Computed values

beryllium- and silicon-codoped wurtzite AlN, with 8.33% and 8.33% of cation sites occupied, respectively, stress-free, one quasi-random Al40Be4Si4N48 cell
functional: r2SCAN+rVV10
mean Born effective charge of N, ⊥ c: -2.52 e
mean BEC of N along c: -2.68 e